Task: estimate the PBEsol on HSE06 geometries result for a C dangling bond (backed by three Si) (charge 0; spin moment 1 μB; 1.1 Å into the 4H-SiC from the interface at the C face (000-1) of 4H-SiC; nearest its centre are C at 0.0 Å, Si at 1.8 Å and Si at 1.8 Å) in a stack of Al₂O₃ on a 4H-SiC(0001) substrate (remark: atoms' shifts narrowly missed their lab check; one small model of the interface).
Answer: change in initial-state C 1s binding energy caused by the defect at one atom 0.0 Å from its centre 0.47 eV, defect-induced initial-state Si 2p binding-energy shift averaged over 2 atoms 1.8 Å from the defect center -0.05 eV, change in initial-state Si 2p binding energy caused by the defect at one atom 1.9 Å from its centre -0.01 eV, initial-state C 1s BE shift due to the defect for the atom with the lower of 2 distinct values 2.9 Å from its center 0.04 eV, defect-induced initial-state C 1s binding-energy shift averaged over 2 atoms 2.9 Å from the defect center (higher-valued of 2 site types at that distance) 0.10 eV and defect-induced initial-state C 1s binding-energy shift averaged over 2 atoms 3.0 Å from the defect center -0.02 eV

Q: What does PBEsol on HSE06 geometries give for a C dangling bond (backed by three Si) (charge -1; 0.8 Å into the 4H-SiC from the interface at the C face (000-1) of 4H-SiC; nearest its centre are C at 0.0 Å, Si at 1.8 Å and Si at 1.8 Å) in a stack of SiO2 on the polar faces of 4H-SiC (remark: atoms' shifts narrowly missed their lab check; one small model of the interface)?
A: The change in initial-state C 1s binding energy caused by the defect at one atom 0.0 Å from its centre is -1.75 eV, the defect-induced initial-state Si 2p binding-energy shift averaged over 3 atoms 1.8 Å from the defect center is -0.87 eV, the defect-induced initial-state C 1s binding-energy shift averaged over 2 atoms 3.0 Å from the defect center is -0.59 eV, the defect-induced ΔEB(C 1s) (initial state, averaged over 6 atoms 3.1 Å from the defect center, lower of 2 distinct values there) is -0.57 eV, the defect-induced C 1s BE shift without final-state effects (one atom 3.1 Å from the defect center, higher signed value of the 2 site types there) is -0.54 eV and the initial-state O 1s BE shift due to the defect for the atom with the lower of 2 distinct values 3.1 Å from its center is -0.69 eV.